[r²SCAN+rVV10] hydroxylated β-Ga2O3(010) surface with 5.8 terminal and 5.8 bridging OH groups per nm², surface Ga atom (bonded to 4 O, and to F of the adsorbate; 1.8 Å below the adsorbate-free surface's top heavy atom) beside intact adsorbed MoF6, adsorbate coverage of 0.73 per nm² (remark: at best metastable, as a reacted form is lower; a bond of the surface opens): shortest bond length Ga-O = 1.84 Å, longest bond length Ga-O = 2.05 Å, bond length Ga-F (to the adsorbate) = 2.01 Å